Computed values

Calculations on monoclinic V$_{2}$SeS$_{3}$ (space group No. 12) with hybrid DFT (HSE06) yield a calculated E$_{g}$ of 0.0 eV. Calculations on monoclinic FrAt$_{2}$ (space group No. 12) with hybrid DFT (HSE06) yield a calculated E$_{g}$ of 1.4 eV. With r2SCAN+rVV10, we obtain for monoclinic Na$_{2}$Pb$_{3}$PuS$_{6}$ (space group No. 12) a calculated E$_{g}$ of 0.6 eV. In experiments on SiO2 (α-quartz, P3121), the band gap is 8.9 eV. Calculations on SiO2 (space group I-42d) with hybrid DFT (HSE06) yield a calculated E$_{g}$ of 7.7 eV. Calculations on monoclinic Ba$_{2}$Ni(OH)$_{6}$ (space group No. 14) with hybrid DFT (HSE06) yield a calculated E$_{g}$ of 5.2 eV. With hybrid DFT (HSE06), we obtain for Ba2ZnZrS5 (space group Cmc21) a calculated E$_{g}$ of 1.8 eV. With DFT (r2SCAN), we obtain for monoclinic Ti$_{3}$CSe$_{3}$ (space group No. 11) a calculated E$_{g}$ of 0.0 eV. Calculations on monoclinic Rb$_{3}$YNp$_{2}$Te$_{6}$ (space group No. 12) with hybrid DFT (HSE06) yield a calculated E$_{g}$ of 1.8 eV. Calculations on Ca2PaPuN4 (space group P2/m) with hybrid DFT (HSE06) yield a calculated E$_{g}$ of 0.0 eV. Calculations on cubic CuZr$_{2}$Se$_{4}$ (space group No. 227) with hybrid DFT (HSE06) yield a calculated E$_{g}$ of 0.0 eV. With hybrid DFT (HSE06), we obtain for monoclinic Tl$_{2}$In$_{2}$SnCl$_{6}$ (space group No. 12) a calculated E$_{g}$ of 2.6 eV. With hybrid DFT (HSE06), we obtain for tetragonal HgSnAs$_{2}$ (space group No. 122) a calculated E$_{g}$ of 0.0 eV. Calculations on tetragonal Rh$_{2}$IrAl$_{3}$ (space group No. 123) with DFT (r2SCAN) yield a calculated E$_{g}$ of 0.0 eV. Calculations on orthorhombic MgZnZrO$_{4}$ (space group No. 74) with hybrid DFT (HSE06) yield a calculated E$_{g}$ of 4.9 eV. Experiment gives NaNbO3 (Pbcm) a band gap of 3.4 eV (photoconductivity). With hybrid DFT (HSE06), we obtain for P-phase NaNbO$_{3}$ a calculated E$_{g}$ of 3.9 eV. With DFT (r2SCAN), we obtain for ScPd6Au (space group P4/mmm) a calculated E$_{g}$ of 0.0 eV. Calculations on orthorhombic LiCa$_{2}$AlSi$_{2}$ (space group No. 72) with hybrid DFT (HSE06) yield a calculated E$_{g}$ of 0.0 eV. When Tl2SnS3 (C2/m) is measured, the band gap is 1.44 eV (monoclinic). With hybrid DFT (HSE06), we obtain for monoclinic Tl$_{2}$SnS$_{3}$ (space group No. 12) a calculated E$_{g}$ of 1.4 eV. Calculations on monoclinic GaAl$_{2}$SnSe$_{6}$ (space group No. 15) with hybrid DFT (HSE06) yield a calculated E$_{g}$ of 0.5 eV. Calculations on monoclinic CoO$_{2}$ (space group No. 8) with r2SCAN+U+rVV10 yield a calculated E$_{g}$ of 1.3 eV. With DFT (r2SCAN), we obtain for monoclinic Rb$_{2}$UB$_{2}$O$_{7}$ (space group No. 15) a calculated E$_{g}$ of 2.5 eV. With hybrid DFT (HSE06), we obtain for monoclinic Na$_{2}$Co$_{2}$MnO$_{6}$ (space group No. 12) a calculated E$_{g}$ of 3.6 eV. Calculations on Rb2AgNbO4 (space group I-4) with hybrid DFT (HSE06) yield a calculated E$_{g}$ of 3.6 eV. With hybrid DFT (HSE06), we obtain for monoclinic LiAgSb$_{2}$Se$_{4}$ (space group No. 10) a calculated E$_{g}$ of 0.4 eV.